Calculated properties

WC (space group P-6m2, #187), Bi-on-W substitution (Bi_W) by r2SCAN meta-GGA -> partial charge on bismuth from Bader analysis 1.10 e, Bi magnetic moment 0 μB, V_rel 8.6 Å³, minimum Bi-C distance 2.38 angstrom, minimum Bi-W distance 2.87 angstrom
MoN (space group Pnma, #62), vacancy-mediated migration of Bi, Mo-site substitution plus Mo vacancy, b < c < a cell convention by r2SCAN meta-GGA (remark: a structure wasn't relaxed in its final electronic state) -> Bader atomic charge of bismuth in the transition-state configuration 1.47 e, local magnetic moment on Bi in the transition state 0.03 μB, defect relaxation volume in the saddle-point configuration 9.7 Å³, minimum Bi-N distance at the transition state 2.25 angstrom, minimum Bi-Mo distance at the transition state 2.68 angstrom